Task: estimate the r²SCAN+U result for EuZrSe$_{3}$ in Pnma.
Answer: mean local plus induced spin moment per Eu atom 6.98 μ_B

Task: estimate the r²SCAN+U result for Ba$_{2}$FeO$_{4}$ in P2$_{1}$/c.
Answer: mean local plus induced spin moment per Fe atom 4 μ_B

Q: What does r²SCAN+U give for ZnVO(PO$_{4}$) in C2/c?
A: The mean local plus induced spin moment per V atom is 2 μ_B.

Q: What does r2SCAN meta-GGA give for ScCoH$_{3}$ in Cmcm?
A: The mean local plus induced spin moment per Co atom is 0.72 μ_B.